Simulation summary

According to DFT-HSE06, oxygen-site phosphorus (PO) in corundum (aluminium oxide) (defect charge of -1) has a P-Al bond length (2 nearest Al atoms) of 2.08 Å, a radial force constant kr between P and each of its 2 nearest Al neighbours of 20.2 eV/Å², a distance from P to each of its 3rd to 4th closest Al neighbors of 2.16 Å and a spring constant for stretching between phosphorus and the 3rd to 4th closest aluminum atoms of 14.6 eV/Å².

According to DFT-HSE06, nitrogen-site phosphorus (PN) in aluminum nitride (AlN) (+1 charge state with 1 unpaired e⁻) has a P-Al bond length (3 nearest Al atoms) of 2.19 Å, a radial force constant kr between P and each of its 3 nearest Al neighbours of 12.5 eV/Å², a d(P–Al) for the 4th nearest Al atom of 2.39 Å and a bond-stretching force constant k between P and its 4th closest Al atom of 4.7 eV/Å².